First-principles data

compound; space group; system; functional; remark; result
triclinic Cr2FeBaO8; P-1; -; r2SCAN+U; -; formation energy per atom -2.08 eV per atom
tetragonal Zn12Sm; I4/mmm; -; r2SCAN; -; "modulus of rigidity (G) 61.3 GPa; Young's modulus 151 GPa; transverse contraction ratio 0.23; mass density 7.83 g cm⁻³; hydrostatic bulk modulus 93.8 GPa; universal anisotropic index 0.18"
monoclinic Al3Cu2Y2; C2/m; -; r2SCAN; -; "shortest Cu–Al distance 2.48 angstrom; shortest Y–Cu distance 2.93 angstrom"
monoclinic SrAs2; P2_1/c; -; r2SCAN+rVV10; -; average electron effective mass 0.48 m₀
tetragonal Sn2NbTi5; P-4m2; -; r2SCAN; -; avg. Im ε_inter for λ from 800 to 2500 nm 41
monoclinic Ta3La2Si4; P2_1/c; -; r2SCAN; -; "lanthanum electric field gradient (Vzz) 14.4 ×10²¹ V/m²; asymmetry parameter η of the La EFG tensor 0.48; magnitude of CQ(La) 71.5 MHz; highest pure quadrupole resonance frequency of lanthanum 15.0 MHz"
orthorhombic Co3La4O9; Pnma; -; HSE06; -; theoretical lowest direct bandgap 3.28 eV
orthorhombic Zn2CuZr; Cmcm; -; r2SCAN; -; "number of electrons in occupied 4d states per Zr atom 3.5; DOS-weighted average of E − EF over occupied Zr 4d states -1.85 eV; number of electrons in occupied 3d states per Cu atom 9.7; DOS-weighted average of E − EF over occupied Cu 3d states -3.36 eV; number of electrons in occupied 3d states per Zn atom 9.9; DOS-weighted average of E − EF over occupied Zn 3d states -7.30 eV"
orthorhombic Al3InLa2; Fmmm; -; r2SCAN; metallic, and in good metals electrons carry most of the heat; "ratio of bulk to shear moduli (K/G) 1.33; vl 5.02 km/s; transverse elastic wave velocity vt 3.08 km/s; average sound speed v_avg 3.40 km/s; TD 338 K; κ_min 0.70 W/mK"
NaLi2SiF8; P2/m; -; r2SCAN; -; "me* at 11° from the (100) plane normal 2.0 m₀; electron effective mass in a direction tilted 11 degrees from the c axis 14 m₀"
MnSnTeO6; P-31c; 119Sn Mössbauer spectrum; r2SCAN; -; "Sn isomer shift relative to CaSnO3 or SnO2 0.16 mm/s; quadrupole splitting ΔEQ of Sn -0.63 mm/s; tin electric field gradient (Vzz) 7.55 ×10²¹ V/m²; asymmetry parameter η of the Sn EFG tensor 0.00"
monoclinic CeKCsS3; C2/c; -; r2SCAN+rVV10; -; "mean energy of the filled cerium 4f states measured from the valence band edge -0.63 eV; number of electrons in occupied 3p states per S atom 4.8; mean energy of the filled sulfur 3p states measured from the valence band edge -1.02 eV"
orthorhombic ZnRu2B; Cmcm; -; r2SCAN; -; resistivity–mean free path product along the worst axis 30.4 ×10⁻¹⁶ Ω m²
tetragonal AgPtHf4; P4/mmm; -; r2SCAN; -; resistivity–mean free path product along the worst axis 32.8 ×10⁻¹⁶ Ω m²
monoclinic Re3S4Br; P2_1/c; -; r2SCAN; -; "ratio of bulk to shear moduli (K/G) 1.20; vl 2.52 km/s; transverse elastic wave velocity vt 1.59 km/s; average sound speed v_avg 1.75 km/s; TD 180 K; κ_min 0.38 W/mK"
tetragonal SnIrBaGe; P4/nmm; -; r2SCAN; -; "number of electrons in occupied 5p states per Sn atom 2.9; DOS-weighted average of E − EF over occupied Sn 5p states -2.31 eV; number of electrons in occupied 4s states per Ge atom 1.6; DOS-weighted average of E − EF over occupied Ge 4s states -8.94 eV; number of electrons in occupied 4p states per Ge atom 3.1; DOS-weighted average of E − EF over occupied Ge 4p states -3.42 eV"